First-principles data

We ran DFT-r2SCAN on cubic RuMg2H6 (space group Fm-3m) and found that its formation energy is -0.40 eV per atom.
When Ba2SrIn2O6 (space group I4/mmm) is calculated with DFT-r2SCAN, the formation energy is -2.45 eV per atom.
We ran DFT-r2SCAN on rhombohedral PrBa2SbO6 (space group R-3) and found that its formation energy is -2.83 eV per atom.
When tetragonal BaNdCuO5B (space group P4bm) is calculated with DFT-r2SCAN, the formation energy is -2.71 eV per atom.
We ran DFT-r2SCAN on cubic TlNaK2F6 (space group Fm-3m) and found that its formation energy is -2.65 eV per atom.
We ran DFT-r2SCAN on monoclinic LaSeO4F (space group C2/m) and found that its formation energy is -2.25 eV per atom.
We ran r2SCAN+rVV10 on orthorhombic BeCdTe2 (space group Pna21) and found that its formation energy is -0.47 eV per atom.
We ran DFT-r2SCAN on orthorhombic MoBa2O5 (space group Pna21) and found that its formation energy is -2.82 eV per atom.